Calculated properties

1. InGaZnO4 in the amorphous phase, In atom (bonded to 5 O; to 6 O without the defect; 2.25 Å from the defect) at an O vacancy (charge +2; the missing O was bonded to 3 In and 1 Ga; nearest metals Ga at 2.1 Å, In at 2.3 Å, In at 2.4 Å, In at 2.5 Å and Zn at 3.1 Å): LAK on r²SCAN geometries (remark: such values missed their lab check, which had only other elements; a learned potential made the glass; includes a lasting rearrangement of the glass) ¹¹⁵In quadrupolar coupling constant C_Q -176 MHz
2. amorphous oxide with a metal composition of In:Ga:Zn = 2:1:1, In atom (bonded to 6 O at 2.05 to 2.51 Å), defect-free, quenched sample 2: LAK on r²SCAN geometries (remark: such values missed their lab check, which had only other elements; a learned potential made the glass) ¹¹⁵In quadrupolar coupling constant C_Q 415 MHz
3. amorphous oxide with a metal composition of In:Ga:Zn = 4:2:3, In atom (bonded to 4 O; to 5 O without the defect; 3.24 Å from the defect) at an O vacancy holding two H (charge +2; as one H on metal and a hydroxyl; the missing O was bonded to 1 In, 1 Ga and 2 Zn; nearest metals Ga at 1.8 Å, Zn at 2.1 Å, In at 2.5 Å, Zn at 2.9 Å and Zn at 3.5 Å): LAK on r²SCAN geometries (remark: such values missed their lab check, which had only other elements; a learned potential made the glass) ¹¹⁵In quadrupolar coupling constant C_Q 253 MHz
4. amorphous oxide with a metal composition of In:Ga:Zn = 10:1:1, In atom (bonded to 5 O; 2.56 Å from the defect) at an O vacancy (charge +2; the missing O was bonded to 3 In; nearest metals In at 1.9 Å, In at 2.2 Å, In at 2.6 Å, In at 3.5 Å and In at 3.7 Å): DFT-r2SCAN (remark: such values missed their lab check, which had only other elements; a learned potential made the glass; the structure isn't a minimum in HSE06; includes a lasting rearrangement of the glass) ¹¹⁵In quadrupolar coupling constant C_Q -318 MHz, η_Q 0.28